Calculated properties

r2SCAN+D4 predicts that the (11-20) Al2 In2 N1 P3 surface (P3m1) (5.8-Å-thick slab) has an IP of 5.57 eV.
GGA-PBEsol predicts that Te on the Sb site (site 4 of 5) in Al6 As1 Sb5 (Cm) (on 1 of 30 sublattice sites) (remark: doubtful) has a substitution energy E_sub of 0.27 eV.